With PBE, we obtain for the (11-20) surface of ScV2N2Br (space group P-6m2) (6.2 Å film) an average nearest-neighbor distance of 2.045 Å, a distance between the top and bottom atomic planes of the slab of 6.636 Å and a minimum interatomic distance of 1.795 Å.
With PBE, we obtain for a gamma-molybdenum monocarbide(112̄0) slab (7.3 Å film) an average nearest-neighbor distance of 2.115 Å, a distance between the top and bottom atomic planes of the slab of 5.641 Å and a minimum interatomic distance of 2.028 Å.
Calculations on the (001) surface of NaHg (space group Cmcm) (8.0 Å film) with PBE yield an average nearest-neighbor distance of 3.140 Å, a distance between the top and bottom atomic planes of the slab of 5.596 Å and a minimum interatomic distance of 3.051 Å.
Calculations on a BiN₃Sc₂(010) slab (space group Immm) (7.2 Å film) with PBE yield an average nearest-neighbor distance of 2.283 Å, a distance between the top and bottom atomic planes of the slab of 4.884 Å and a minimum interatomic distance of 2.224 Å.
With PBEsol, we obtain for the (010) surface of Pt5NiGe3Si (space group Amm2) (3.5 Å film) an average nearest-neighbor distance of 2.318 Å, a distance between the top and bottom atomic planes of the slab of 4.250 Å and a minimum interatomic distance of 2.188 Å.
Calculations on a gamma-CuTi(110) slab (8.8 Å film) with PBE yield an average nearest-neighbor distance of 2.561 Å, a distance between the top and bottom atomic planes of the slab of 6.574 Å and a minimum interatomic distance of 2.537 Å.
Calculations on a GeMoSi₅W₂(010) slab (space group Fmm2) (6.8 Å film) with LDA yield an average nearest-neighbor distance of 2.521 Å, a distance between the top and bottom atomic planes of the slab of 4.681 Å and a minimum interatomic distance of 2.492 Å.
Calculations on a Pb₃SeSn₂Te₄(100) slab (space group I4mm) (6.7 Å film) with PBEsol yield an average nearest-neighbor distance of 2.877 Å, a distance between the top and bottom atomic planes of the slab of 4.507 Å and a minimum interatomic distance of 2.557 Å.
Calculations on the (11-20) surface of CdZnO2 (space group P3m1) (5.1 Å film) with r2SCAN yield an average nearest-neighbor distance of 1.963 Å, a distance between the top and bottom atomic planes of the slab of 3.618 Å and a minimum interatomic distance of 1.865 Å.
Calculations on the (0001) surface of Cu3Sn (space group P63/mmc) (4.2 Å film) with r2SCAN yield an average nearest-neighbor distance of 2.587 Å, a distance between the top and bottom atomic planes of the slab of 2.468 Å and a minimum interatomic distance of 2.525 Å.
Calculations on the (010) surface of silver copper sulfide (AgCuS) (space group Cmcm) (6.7 Å film) with r2SCAN yield an average nearest-neighbor distance of 2.247 Å, a distance between the top and bottom atomic planes of the slab of 5.980 Å and a minimum interatomic distance of 2.117 Å.
Calculations on the (11-20) surface of K4ZnAs2 (space group R-3m) (8.5 Å film) with PBEsol yield an average nearest-neighbor distance of 2.821 Å, a distance between the top and bottom atomic planes of the slab of 5.759 Å and a minimum interatomic distance of 2.286 Å.
Calculations on the (010) surface of calcium magnesium silicide (CaMgSi) (space group Pnma) (8.8 Å film) with PBEsol yield an average nearest-neighbor distance of 2.763 Å, a distance between the top and bottom atomic planes of the slab of 6.742 Å and a minimum interatomic distance of 2.619 Å.
With r2SCAN, we obtain for the (111) surface of dibarium silicide (Ba₂Si) (space group Fm3̄m) (9.3 Å film) an average nearest-neighbor distance of 3.474 Å, a distance between the top and bottom atomic planes of the slab of 7.098 Å and a minimum interatomic distance of 3.464 Å.
Calculations on a GePdPtSi(100) slab (space group Pmn2₁) (5.4 Å film) with PBEsol yield an average nearest-neighbor distance of 2.405 Å, a distance between the top and bottom atomic planes of the slab of 3.609 Å and a minimum interatomic distance of 2.355 Å.
Calculations on the (100) surface of hafnium silicate (HfSiO₄) (space group P4̄2₁m) (4.5 Å film) with r2SCAN yield an average nearest-neighbor distance of 1.682 Å, a distance between the top and bottom atomic planes of the slab of 4.283 Å and a minimum interatomic distance of 1.606 Å.
With PBEsol, we obtain for the (001) surface of gadolinium orthogallate (GdGaO₃) (space group C2/m) (11.6 Å film) an average nearest-neighbor distance of 1.942 Å, a distance between the top and bottom atomic planes of the slab of 10.26 Å and a minimum interatomic distance of 1.780 Å.
With PBEsol, we obtain for a (10-10) film of ZnS (about 10 Å thick, with Se for the outermost S) an average nearest-neighbor distance of 2.309 Å, an out-of-plane distance between the outermost atoms of 8.432 Å and a distance from a substituted site to the nearest host atom in the film of 2.313 Å.
Calculations on a zinc-blende gallium bismuthide(110) slab (6.7 Å film) with PBEsol yield an average nearest-neighbor distance of 2.736 Å, a distance between the top and bottom atomic planes of the slab of 5.004 Å and a minimum interatomic distance of 2.732 Å.
Calculations on a N₃TiZr₂(101̄0) slab (space group P3̄m1) (5.5 Å film) with PBE yield an average nearest-neighbor distance of 2.042 Å, a distance between the top and bottom atomic planes of the slab of 4.212 Å and a minimum interatomic distance of 1.931 Å.
Calculations on the (112̄0) surface of titanium (Ti) (space group P6/mmm) (6.9 Å film) with PBE yield an average nearest-neighbor distance of 2.662 Å, a distance between the top and bottom atomic planes of the slab of 4.453 Å and a minimum interatomic distance of 2.577 Å.
With PBE, we obtain for an AgAu(101̄0) slab (space group R3̄m) (5.1 Å film) an average nearest-neighbor distance of 2.812 Å, a distance between the top and bottom atomic planes of the slab of 4.850 Å and a minimum interatomic distance of 2.786 Å.
With PBEsol, we obtain for an Ag₃Cd(0001) slab (space group P6₃/mmc) (9.5 Å film) an average nearest-neighbor distance of 2.881 Å, a distance between the top and bottom atomic planes of the slab of 7.343 Å and a minimum interatomic distance of 2.875 Å.
With r2SCAN, we obtain for an ordered Sc₀.₈In₀.₂N(110) slab (space group I4/mmm) (9.0 Å film) an average nearest-neighbor distance of 2.205 Å, a distance between the top and bottom atomic planes of the slab of 6.962 Å and a minimum interatomic distance of 2.175 Å.
With PBE, we obtain for a wurtzite copper(I) chloride(101̄0) slab (space group P6₃mc) (6.6 Å film) an average nearest-neighbor distance of 2.261 Å, a distance between the top and bottom atomic planes of the slab of 3.857 Å and a minimum interatomic distance of 2.216 Å.
With LDA, we obtain for an Al₂As₅Ga₂In(112̄0) slab (space group R3m) (8.1 Å film) an average nearest-neighbor distance of 2.437 Å, a distance between the top and bottom atomic planes of the slab of 7.085 Å and a minimum interatomic distance of 2.406 Å.
With PBEsol, we obtain for the (11-20) surface of LiGaGe (space group P63mc) (8.4 Å film) an average nearest-neighbor distance of 2.562 Å, a distance between the top and bottom atomic planes of the slab of 6.531 Å and a minimum interatomic distance of 2.467 Å.
Calculations on a ReSi₄V(100) slab (space group C2/m) (11.5 Å film) with PBEsol yield an average nearest-neighbor distance of 2.509 Å, a distance between the top and bottom atomic planes of the slab of 10.16 Å and a minimum interatomic distance of 2.489 Å.
Calculations on a NbO₄W(100) slab (space group I4̄m2) (6.0 Å film) with PBE yield an average nearest-neighbor distance of 1.959 Å, a distance between the top and bottom atomic planes of the slab of 5.324 Å and a minimum interatomic distance of 1.873 Å.
With PBEsol, we obtain for the (11-20) surface of B2NP (space group R3m) (8.7 Å film) an average nearest-neighbor distance of 1.631 Å, a distance between the top and bottom atomic planes of the slab of 8.113 Å and a minimum interatomic distance of 1.482 Å.
With r2SCAN, we obtain for an ordered Hf₀.₅Zr₀.₅O₂(010) slab (space group Pc) (15.1 Å film) an average nearest-neighbor distance of 2.061 Å, a distance between the top and bottom atomic planes of the slab of 14.33 Å and a minimum interatomic distance of 1.959 Å.
Calculations on a 2D form of NbS₄W (space group Cm) (1 layer) with r²SCAN+D3(BJ) yield an average nearest-neighbor distance of 2.419 Å, an out-of-plane distance between the outermost atoms of 3.124 Å, an a-axis length of 3.263 Å and a cell length b of 5.664 Å.